Simulation summary

A neutral iridium-site vacancy in IrK₄O₄ in I4/m (supercell size: 36 atoms, reference: pure elements) was studied in r2SCAN+D3(BJ) (remark: doubtful: it includes the strain energy of another functional's geometry), where its formation energy E_f equals 7.06 eV.
Neutral carbon in an interstitial position in NbTiB₄ in P6/mmm (supercell size: 24 atoms, reference: pure elements) was studied in MACE-MPA-0 (machine-learned potential), where its formation energy E_f equals 4.87 eV.
A neutral lead-on-palladium antisite defect in Pd₃Pb₂As in R3̄m (supercell size: 24 atoms, reference: pure elements) was studied in r2SCAN+rVV10, where its formation energy E_f equals 1.63 eV.
Within PBE, a neutral Al vacancy (site 1 of 6) in Al6P2AsSb3 in Pmm2 (24-atom cell, from the pure elements) (remark: doubtful: it includes the strain energy of another functional's geometry) is found to have a formation energy E_f of 4.12 eV.
A neutral bromine-on-iodine antisite defect (site 1 of 3) in ordered BiBr₀.₅I₂.₅ in Cm (supercell size: 24 atoms, reference: pure elements) was studied in LDA, where its formation energy E_f equals -0.27 eV.
A neutral gallium-on-indium antisite defect in ordered In₀.₂₅Ga₀.₇₅Se₀.₅S₀.₅ in P3m1 (supercell size: 32 atoms, reference: pure elements) was studied in vdW-DF2 (remark: doubtful: it includes the strain energy of another functional's geometry), where its formation energy E_f equals -0.63 eV.
Within PBE, a neutral Ga vacancy (site 2 of 2) in InGaAs2 in R3m (32-atom cell, from the pure elements) (remark: doubtful) is found to have a formation energy E_f of 3.02 eV.
Within PBE+D3(BJ), a neutral Se-on-Bi antisite in Bi2Te2Se in R-3m (35-atom cell, from the pure elements) is found to have a formation energy E_f of 1.59 eV.
Measurements on Ge (Fd-3m) find a vacancy formation energy of 192.9 kJ/mol. The neutral vacancy in Ge in P3̄m1 (referenced to the elemental phases, 36 atoms per supercell, biaxial ε∥ = +1.5% in (0001)) was studied in PBEsol, where its formation energy E_f equals 2.35 eV.
Within PBE, a neutral carbon-on-zirconium antisite defect in ZrSiC₂ in R3m (+3.6% biaxial epitaxial strain on (0001) (ordered-phase indexing), 28-atom simulation cell, elemental phases as reference) (remark: doubtful: it includes the strain energy of another functional's geometry) is found to have a formation energy E_f of 4.13 eV.
Neutral lithium in an interstitial position in ordered TaAs₀.₅P₀.₅ in Imm2 (supercell size: 36 atoms, reference: pure elements) was studied in PET-MAD-S 1.6 (machine-learned potential), where its formation energy E_f equals 1.17 eV.
Within SevenNet-l3i5+D3(BJ) (machine-learned potential), a neutral Li interstitial in cubic BaZrO3 in Pm-3m (40-atom cell, from the pure elements) is found to have a formation energy E_f of 0.58 eV.
A neutral arsenic-on-indium antisite defect (site 2 of 4) in ordered In₀.₈Ga₀.₂As₀.₈Sb₀.₂ in Cm (supercell size: 30 atoms, reference: pure elements) was studied in PBEsol, where its formation energy E_f equals 1.64 eV.
Within r2SCAN+D3(BJ), a neutral lithium-on-phosphorus antisite defect in Li₂KPS₄ in I4̄2m (supercell size: 32 atoms, reference: pure elements) (remark: doubtful: it includes the strain energy of another functional's geometry) is found to have a formation energy E_f of 2.98 eV.
A neutral aluminum-site vacancy (site 1 of 2) in Al₂GaScO₆ in R3 (supercell size: 40 atoms, reference: pure elements) was studied in PBEsol, where its formation energy E_f equals 12.18 eV.
Within PET-OMAD-S (machine-learned potential), a neutral gallium-on-arsenic antisite defect in ordered In₀.₂₅Ga₀.₇₅P₀.₇₅As₀.₂₅ in P3m1 (supercell size: 32 atoms, reference: pure elements) is found to have a formation energy E_f of 1.92 eV.
Within PBE, a neutral silicon-site vacancy in tetragonal WSi₂ (W-rich limit, 27-atom supercell) (remark: doubtful: it includes the strain energy of another functional's geometry) is found to have a formation energy E_f of 2.01 eV.
Within PBE+D3, a neutral antimony-on-selenium antisite defect (6-fold site) in BiSb₃Se₂Te₄ in Cm (supercell size: 30 atoms, reference: pure elements) (remark: doubtful: it includes the strain energy of another functional's geometry) is found to have a formation energy E_f of 1.34 eV.
A neutral silicon-site vacancy in B20 CoSi in P2₁3 (Co-rich limit, 32-atom supercell) was studied in PBE, where its formation energy E_f equals 1.38 eV.
Within optB88-vdW, a neutral selenium-site vacancy in Cd₃SeTe₂ in C2 (supercell size: 24 atoms, reference: pure elements) (remark: doubtful: it includes the strain energy of another functional's geometry) is found to have a formation energy E_f of 1.79 eV.
Within MACE-MPA-0+D3(BJ) (machine-learned potential), a neutral selenium-site vacancy (site 1 of 3) in ordered In₀.₂₅Ga₀.₇₅Te₀.₂₅Se₀.₇₅ in P3m1 (-2.4% biaxial epitaxial strain on (0001) (ordered-phase indexing), 32-atom simulation cell, elemental phases as reference) is found to have a formation energy E_f of 2.99 eV.
Within PET-OMAD-S (machine-learned potential), a neutral sulfur-site vacancy in MoTaS₂Se₂ in P6̄m2 (supercell size: 24 atoms, reference: pure elements) (remark: doubtful: it includes the strain energy of another functional's geometry) is found to have a formation energy E_f of 3.22 eV.
Within PBE, a neutral O vacancy (3-fold site) in monoclinic HfO2 in P21/c (24-atom cell, O-rich) (remark: doubtful: it includes the strain energy of another functional's geometry) is found to have a formation energy E_f of 6.51 eV.
Within PBEsol, neutral carbon in an interstitial position in bcc Ta (supercell size: 32 atoms, reference: pure elements) is found to have a formation energy E_f of -0.88 eV.
A neutral Si interstitial in SiGe in R3m (under +0.5% of biaxial strain in the (0001) plane ({111} on the underlying cubic axes), 32-atom cell, Si-rich) was studied in LDA (remark: doubtful: it includes the strain energy of another functional's geometry), where its formation energy E_f equals 3.49 eV.
Within BLYP, a neutral silicon-site vacancy (site 2 of 2) in InSi₂TaO₈ in I4̄m2 (supercell size: 36 atoms, reference: pure elements) (remark: doubtful: it includes the strain energy of another functional's geometry) is found to have a formation energy E_f of 13.07 eV.
A neutral Nb vacancy in TiNbO4 in I-4m2 (30-atom cell, from the pure elements) was studied in PBE, where its formation energy E_f equals 1.17 eV.
A neutral tin-on-titanium antisite defect in SnTiS₃Se in P3m1 (supercell size: 24 atoms, reference: pure elements) was studied in r2SCAN+rVV10 (remark: doubtful: it includes the strain energy of another functional's geometry), where its formation energy E_f equals 3.23 eV.
Within LDA, a neutral selenium-site vacancy in WSSe in P6̄m2 (supercell size: 24 atoms, reference: pure elements) (remark: doubtful: it includes the strain energy of another functional's geometry) is found to have a formation energy E_f of 2.95 eV.
Within PBE+D3(BJ), a neutral sulfur-on-tin antisite defect (site 3 of 4) in ordered SnS₀.₂₅Se₁.₇₅ in Pm (supercell size: 24 atoms, reference: pure elements) is found to have a formation energy E_f of 2.23 eV.
Within LDA, a neutral silicon-site vacancy in A15 Cr₃Si (Si-rich limit, 32-atom supercell) (remark: doubtful: it includes the strain energy of another functional's geometry) is found to have a formation energy E_f of 4.37 eV.
A neutral carbon self-interstitial in Si₃CGe₂ in P3m1 (supercell size: 24 atoms, reference: pure elements) was studied in optB88-vdW (remark: doubtful: it includes the strain energy of another functional's geometry), where its formation energy E_f equals 1.89 eV.